crystal & symmetry & case & theory & remark & result \\
\hline
rhombohedral As1 I3 & R-3, No. 148 & P = 0.5 GPa & rev-vdW-DF2 & - & hole conductivity effective mass (directional harmonic mean) 0.856 mₑ \\
tetragonal Al1 O4 P1 & I-4, No. 82 & +1.2% uniaxial strain parallel to [110] & GLLB-SC & - & hole conductivity effective mass (directional harmonic mean) 4.474 mₑ \\
GeZnO2 & Pmma & - & r²SCAN+rVV10 & - & hole conductivity effective mass (directional harmonic mean) 0.940 mₑ \\
trigonal Ge2 S5 Sb1 Sc1 & P3m1, No. 156 & +1% equibiaxial strain in (0001) & rev-vdW-DF2 & doubtful & hole conductivity effective mass (directional harmonic mean) 1.268 mₑ \\
monoclinic I4 Pb1 Sn1 & P2/m, No. 10 & - & LDA & - & hole conductivity effective mass (directional harmonic mean) 0.776 mₑ \\
cubic perovskite AlBiO3 & Pm-3m, No. 221 & P = 2.5 GPa & r²SCAN+SOC & doubtful & hole conductivity effective mass (directional harmonic mean) 1.203 mₑ \\
trigonal Ba3 O9 Sn2 Zr1 & P-3m1, No. 164 & - & PBEsol & doubtful & hole conductivity effective mass (directional harmonic mean) 1.113 mₑ \\
orthorhombic Ba2 O9 Sr1 Ti3 & Cmmm, No. 65 & P = 4 GPa & PBE & doubtful & hole conductivity effective mass (directional harmonic mean) 1.175 mₑ \\
SnO2 & P42/nmc & - & PBE+U & doubtful & hole conductivity effective mass (directional harmonic mean) 2.721 mₑ \\
K2Sn2O3 & I213 & +1.6% biaxial strain in the (111) plane, other dimensions held & WC & - & hole conductivity effective mass (directional harmonic mean) 0.202 mₑ; elastic strain energy 2.084 meV per atom; ⟨σ∥⟩ (tension positive) 0.998 GPa \\
monoclinic C1 Na4 O6 Zr1 & C2, No. 5 & +1.5% equibiaxial strain in (010) & LDA & doubtful & hole conductivity effective mass (directional harmonic mean) 4.306 mₑ \\
LuYO3 & P3m1 & - & optB88-vdW & - & hole conductivity effective mass (directional harmonic mean) 0.879 mₑ \\
SrCaZr2O6 & P4/mmm & - & PBE & doubtful & hole conductivity effective mass (directional harmonic mean) 1.285 mₑ \\
orthorhombic Ge1 O6 Ti2 & C222, No. 21 & - & PBE & doubtful & hole conductivity effective mass (directional harmonic mean) 2.323 mₑ \\
hexagonal Al1 O6 Sc1 Y2 & P-6m2, No. 187 & - & PBEsol & - & hole conductivity effective mass (directional harmonic mean) 1.414 mₑ \\
tetragonal Mg1 N2 Sn1 & I-42d, No. 122 & - & PW91 & - & hole conductivity effective mass (directional harmonic mean) 0.356 mₑ \\